intermetallic HfNbMn2 (P4/mmm, #123) by DFT (r2SCAN) → imaginary part of the interband dielectric function at 0.5 eV 47, imaginary part of the interband dielectric function at 0.75 eV 39, imaginary part of the interband dielectric function at 1 eV 32, imaginary part of the interband dielectric function at 1.25 eV 28, imaginary part of the interband dielectric function at 1.5 eV 28, imaginary part of the interband dielectric function at 2 eV 40